Simulation summary

| Formula | Space group | System | Theory | Remark | Result |
|---|---|---|---|---|---|
| Ca6VSO7 | F-43m, no. 216 | - | r²SCAN | doubtful: it includes the strain energy of another functional's geometry | ΔH_mix relative to Ca6VO8 (Fm-3m) and Ca6VS8 (Fm-3m) 144.6 meV/atom |
| Ca2AlF8 | - | thin film exposing the (100) face, about 13 Å thick (on the ordered crystal's own axes), with Ba for the outermost Ca | HISS | - | workfunction 7.88 eV |
| FeCo5 | P-62m, no. 189 | - | GGA-PBEsol | - | ΔH_f 0.03 eV atom⁻¹ |
| CaBi2O4 | Fdd2, no. 43 | (010) facet, 11.9 Å film | LDA | - | γ_surf 0.63 J m⁻² |
| CuAsSe | Pnma | neutral Cu vacancy, 24-atom cell, from the pure elements | PET-OMat-S (machine-learned potential) | - | formation energy 0.30 eV |
| 2H delafossite copper aluminum dioxide | - | palladium incorporated on the aluminum sublattice (PdAl), 1 in 8 | GGA-PBEsol | doubtful: the moment doesn't fit the electron count, so bands are partly filled on this k-mesh | total spin moment per cell 0.628 μB; maximum spin magnetic moment on a single atom 0.339 μB |
| MnB (manganese monoboride) | Cmcm, no. 63 | beryllium incorporated on the manganese sublattice (BeMn), 1 in 12 | GGA-PBEsol | - | substitution energy E_sub 1.10 eV |
| ZrNi3Zn2 | P-3m1, no. 164 | - | r²SCAN | - | ΔH_f -0.32 eV atom⁻¹ |
| RuAl6Si2 | P-62m, no. 189 | - | r²SCAN | - | calculated energy band gap 0.00 eV |
| Hf4Zr2TiN7 | R3m, no. 160 | oxygen incorporated on the nitrogen sublattice (ON) (site 4 of 7), 14.3% O | HSE06 | - | DOS near E_F (about ±0.4 eV) 0.292 states/eV per atom |
| KNaZnSe2 | - | thin film exposing the (001) face, about 8 Å thick (on the ordered crystal's own axes), with S for the outermost Se | HSE06 | - | electron affinity χ 2.14 eV |
| NbCoSi | P4/nmm, no. 129 | (001) facet, 6.2 Å film | vdW-DF-cx | doubtful: it includes the strain energy of another functional's geometry | γ_surf 2.72 J m⁻² |
| GaAl2PSb2 | Imm2, no. 44 | (100) facet, 8.4 Å film | N12-SX | - | ionization potential (IP) 5.31 eV |
| HfTiNbSi6 | Cm, no. 8 | neutral silicon vacancy (VSi) (next to 4 Hf, 1 Nb and 4 Si), 36-atom cell | r2SCAN-L | - | DOS near E_F (about ±0.4 eV) 0.636 states/eV per atom |
| Nb2Co7 | C2/m, no. 12 | - | r²SCAN | doubtful | DOS near E_F (about ±0.2 eV) 1.004 states/eV per atom; spin polarization near the Fermi level -45.30 %; modulus of rigidity (Hill average) 76.01 GPa; Hill Young's modulus E_H 202.2 GPa; maximum spin magnetic moment on a single atom 1.791 μB; VRH Poisson's ratio 0.330 |
| InAl3As2Sb2 | P3m1, no. 156 | (11-20) facet, 8.5 Å film | MACE-MPA-0 (machine-learned potential) | - | γ_surf 0.35 J m⁻² |
| Hf4VC5 | I4/mmm, no. 139 | (110) facet, 9.1 Å film | rev-vdW-DF2 | doubtful: it includes the strain energy of another functional's geometry | γ_surf 1.94 J m⁻² |
| ZnCdSn2Sb4 | I-4, no. 82 | - | LDA | - | volume per atom 31.6 Å³/atom |
| HoCuS2 | Pnma, no. 62 | (100) facet, 6.7 Å film | HSE06 | not the ground state | maximum spin magnetic moment on a single atom 3.984 μB |
| In3GaScAlP6 | C2, no. 5 | - | PET-OMAD-S (machine-learned potential) | - | modulus of rigidity (Hill average) 25.14 GPa; Hill Young's modulus E_H 67.39 GPa; highest Γ-point phonon frequency of the simulation cell 412.7 1/cm; ΔH_mix relative to In3GaAl2P6 (C222) and In3GaSc2P6 (C222) 1.041 meV/atom; VRH Poisson's ratio 0.340; polycrystalline P-wave velocity 5.137 km s⁻¹ |
| Na2ZnSn2S6 | Fdd2, no. 43 | lithium incorporated on the sodium sublattice (LiNa), 1 in 8 | PET-OMat-S (machine-learned potential) | - | substitution energy E_sub 0.12 eV |
| GaAl3N4 | P-4m2 | Hg substituting for Al (site 2 of 2), 1 in 24 | r²SCAN | - | substitution energy E_sub 7.54 eV |
| Ga2AlP3 | P3m1 | neutral Ga-on-P antisite (site 1 of 6), 36-atom cell | GGA-PBEsol | - | total spin moment per cell 0.004 μB; maximum spin magnetic moment on a single atom 0.001 μB |
| Sc2RuIr | Fm-3m, no. 225 | - | r²SCAN | - | a 6.399 Å; density 9.713 g/cm3; ⟨d_NN⟩ 2.771 Å; minimum interatomic distance 2.771 Å |
| TiMnRhGe | F-43m, no. 216 | (110) facet, 10.5 Å film | HSE06 | doubtful | workfunction 4.49 eV |
| TiSn3S2Se6 | P3m1, no. 156 | scandium incorporated on the titanium sublattice (ScTi), 1 in 4 | r2SCAN+D3(BJ) | doubtful: the moment doesn't fit the electron count, so bands are partly filled on this k-mesh | total spin moment per cell 0.556 μB; maximum spin magnetic moment on a single atom 0.055 μB |
| Nb5Bi | Cmmm, no. 65 | - | rMS-RPBEl | - | DOS near E_F (about ±0.2 eV) 0.830 states/eV per atom |
| TiRhP | P-62m | (10-10) surface, 5.4 Å film | SevenNet-l3i5 (machine-learned potential) | - | γ_surf 1.46 J m⁻² |
| In3GaTe2S2 | Pm, no. 6 | - | r²SCAN | doubtful | harmonic mean of the directional hole effective masses 0.361 m0 |
| MgZr2 | C2/m, no. 12 | scandium incorporated on the zirconium sublattice (ScZr), 1 in 24 | r²SCAN | - | DOS near E_F (about ±0.4 eV) 0.727 states/eV per atom |
| Zr3NO | R-3, no. 148 | (0001) facet, 20.8 Å film | WC | doubtful: it includes the strain energy of another functional's geometry | γ_surf 1.78 J m⁻² |
| Ga2Al3PAs4 | Imm2, no. 44 | - | r²SCAN | - | calculated energy band gap 1.67 eV |